We ran DFT (r2SCAN) on substitutional Mn at a Si site of the coincidence interface joining Si-terminated NiSi₂(111) to Ti-terminated TiN(111) (substituting on the most open Si site, one solute atom per 0.88 nm², matched at 7:12 surface cells, rotated by 10.9°, TiN strained by -2.8% and -2.8%) (remark: not checked against measurements; an idealized interface, with no sites tried inside the TiN) and found that its solute segregation energy, referenced to a substitutional site in bulk NiSi₂ (negative values favour segregation) is 1.98 eV.

We ran RPBE on As substituting for Si at the metastable form of the coincidence interface of Si-terminated NiSi2(111) with O-terminated α-quartz SiO2(0001) (one solute atom per 0.88 nm², matched at 7:4 surface cells, rotated by 19.1°, SiO2 strained by 2.4% and 2.4%) (remark: not checked against measurements; an idealized interface, with no sites tried inside the SiO2; the partner has distorted; the clean interface may be only metastable) and found that its energy of the solute at its most stable segregation site minus that on a substitutional site in bulk NiSi₂ is -1.03 eV.

When Sb substituting for Si at the coincidence interface of Si-terminated NiSi2(111) with Ta-terminated WC-type TaN(0001) (substituting on the most open Si site, one solute atom per 0.88 nm², matched at 7:12 surface cells, rotated by 10.9°, TaN strained by -1% and -1%) is calculated with DFT (r2SCAN) (remark: not checked against measurements; an idealized interface, with no sites tried inside the TaN), the solute segregation energy, referenced to a substitutional site in bulk NiSi₂ (negative values favour segregation) is -0.61 eV.

When Mo in place of Ni at the Σ = 5 (310) symmetric tilt grain boundary (tilt axis [001]) in fluorite NiSi₂ (substituting for Ni 3.5 Å from the boundary plane, one solute atom per 0.92 nm²) is calculated with DFT (r2SCAN) (remark: not checked against measurements), the solute segregation energy, referenced to a substitutional site in bulk NiSi₂ (negative values favour segregation) is 0.53 eV.